a free-standing (011) film of 6 cation layers cut from monoclinic (P21/c) HfO2 (bare) was studied in r2SCAN on r2SCAN+rVV10 geometries (remark: not checked against measurements), where its E_surf (mean of both faces) equals 1.75 J m⁻², its energy measured from that of the bulk P21/c monoclinic structure equals 677.3 meV per cation and its absolute vacuum-level difference between the two surfaces equals 0.00 eV.

a free-standing (001) film of 6 cation layers cut from monoclinic (P21/c) Hf0.5Zr0.5O2 (Hf and Zr in alternate planes, with 1 HF taken up on each face per 27 Å² cell) was studied in r2SCAN+rVV10 (remark: not checked against measurements), where its E_surf (mean of both faces, relative to the crystal and free HF at 0 K) equals 0.30 J m⁻², its energy with respect to the bulk monoclinic (P21/c) phase and isolated HF at 0 K equals 84.9 meV per cation, its total energy of the corresponding bulk phase relative to the bulk m-phase (P21/c) equals 0.4 meV per cation and its adsorption energy per HF relative to the bare film (negative if favorable) equals -2.688 eV.

a Pca2_1 ZrO2 (100) slab in vacuum (6 cation layers) (polar c axis, 2×1 supercell, clean surfaces) was studied in HSE06 on r2SCAN+rVV10 geometries (remark: not checked against measurements), where its E_surf (mean of both faces) equals 1.37 J m⁻², its energy measured from that of the bulk P21/c monoclinic structure equals 430.2 meV per cation, its total energy of the corresponding bulk phase relative to the bulk m-phase (P21/c) equals 62.7 meV per cation and its absolute vacuum-level difference between the two surfaces equals 0.00 eV.